How well do first-principles methods describe cementite-type Pd3Si?

Formation energy. Calculations give -0.531 eV/atom with r2SCAN-L, -0.545 eV/atom with optB88-vdW, -0.651 eV/atom with PBEsol, -0.58 eV/atom with RPA, on the r2SCAN structure, -0.595 eV/atom with vdW-DF3-opt2, -0.595 eV/atom with revPBE, -0.79 eV/atom with HSE06+D3, -0.654 eV/atom with LDA, -0.608 eV/atom with r²SCAN, -0.745 eV/atom with HSE06, -0.623 eV/atom with B3LYP, -0.766 eV/atom with PBE0, -0.528 eV/atom with LAK and -0.607 eV/atom with PBE. In the lab it is -252.3 kJ/mol, or -0.65373 eV/atom (formation enthalpy) and -253 kJ/mol, or -0.655 eV/atom (formation enthalpy, 298 K).

Density. Calculations give 10.18 g/cm³ with revTPSS, 10.16 g/cm³ with PBEsol, 9.94 g/cm³ with r²SCAN and 9.71 g/cm³ with PBE. Measurements give 10.12 g/cm³ (cementite (D011), calculated from X-ray cell).